First-principles data

1. AuScTe3 (P21/m): r²SCAN+rVV10 ρ_calc 7.10 g cm⁻³, energy above the lowest-energy combination of other phases 43 meV atom⁻¹, cohesive energy Ec 3.82 eV atom⁻¹, N(EF) 0.22 per eV per atom
2. Ga₄In₂O₉ (P-3c1): evGW0 computed bandgap 4.37 eV
3. Cu₂C (P-3m1): r²SCAN average volume per atom 10.7 Å³ per atom
4. AgCs₃O (11-20) (P6₃/mmc): r²SCAN surface energy 0.13 J/m²